Computed values

r²SCAN predicts that VTiNd₂O₆ in C2/m has a K0 of 179 GPa.
r²SCAN predicts that Pd₂Mn in P3̄m1 has a K0 of 148 GPa.
r²SCAN+U predicts that Ti2VO5 in C2/c has a K0 of 189 GPa.
r²SCAN gives Zn₂Na₂O₃ in P4₁2₁2 a K0 of 75 GPa.
r²SCAN gives OsMo₆W₂C₉ in P6̄2m a K0 of 382 GPa.
r²SCAN predicts that VCuO₂ in R3̄m has a K0 of 167 GPa.
r²SCAN+U predicts that Os₄Cu₃CaO₁₂ in Im3̄ has a K0 of 237 GPa.
r²SCAN gives BaGe₂ (barium digermanide) in P3̄m1 a K0 of 48 GPa.
r²SCAN+U gives double perovskite MnCoNd₂O₆ a K0 of 174 GPa.
r²SCAN predicts that HfRaO₃ in Pm3̄m has a K0 of 168 GPa.
r²SCAN+rVV10 predicts that AcFrPo₂ in R3̄m has a K0 of 24 GPa.
r²SCAN gives MoLa₂O₆ in P2₁/c a K0 of 131 GPa.